r2SCAN+rVV10 gives polar orthorhombic Hf0.5Zr0.5O2 (space group Pca2_1) with 6.25% of the cations replaced by La and 3.12% of the anions replaced by Cl (σ = 0, single SQS configuration, Hf15Zr15La2O62Cl2) an ECN of La of 6.8, an average length of bonds to La of 2.412 Å, an ECN of Hf of 6.6, an average length of bonds to Hf of 2.141 Å, an ECN of Zr of 6.5 and an average length of bonds to Zr of 2.148 Å.
r2SCAN+rVV10 predicts that lanthanum and vanadium co-doped o-HfO2 (Pbcn), dopant contents 3.12% La and 3.12% V of cation sites (σ = 0, single SQS configuration, Hf30LaVO64) has an ECN of La of 6.1, an average length of bonds to La of 2.363 Å, an ECN of Hf of 5.8, an average length of bonds to Hf of 2.079 Å, an ECN of V of 4.8 and an average length of bonds to V of 1.842 Å.